an O vacancy with added H and F near the interface of amorphous SiO2 on amorphous InGaZnO4 (model 2), 0.4 Å into the amorphous SiO2 from interface 1; HSE06 (remark: one site in one model; includes a wider rearrangement of the stack; not checked against measurements); binding energy (positive if bound) relative to a free H atom and a free F atom (charge 0 before and after): 7.07 eV